Formula & Space group & System & Theory & Result \\
\hline
KLaHf2O6 & Fm-3m, No. 225 & at 8 GPa & DFT-PBEsol & calculated smallest direct gap 3.013 eV \\
TaNbS5 & Amm2, No. 38 & - & DFT-PBEsol & cell parameter a 4.726 angstrom; cell length b 4.858 angstrom; c 14.52 angstrom; volumetric mass density 4.324 g/cm3; mean NN distance 2.372 angstrom \\